Computed values

crystal & space group & system & theory & result \\
\hline
CdHg2Zn2Se5 & I-4m2 & +2% biaxial strain in the (001) plane, other dimensions held & vdW-DF-cx & energy relative to the unstrained cell 7.953 meV/atom; mean in-plane stress, positive in tension 2.364 GPa \\
monoclinic In$_{3}$Ga$_{2}$P$_{2}$Sb$_{3}$ & C2 & +0.8% biaxial strain in the (010) plane & r2SCAN meta-GGA & energy relative to the unstrained cell 0.967 meV/atom; mean in-plane stress, positive in tension 0.669 GPa \\
wurtzite cadmium(II) oxide & P6$_{3}$mc & +3% biaxial strain in the (10-10) plane & r2SCAN meta-GGA & energy relative to the unstrained cell 6.352 meV/atom; mean in-plane stress, positive in tension 2.209 GPa \\
scheelite-type calcium tungsten oxide & - & -1% uniaxial strain along [001] & r2SCAN meta-GGA & energy relative to the unstrained cell 0.473 meV/atom; uniaxial stress, positive in tension -1.175 GPa \\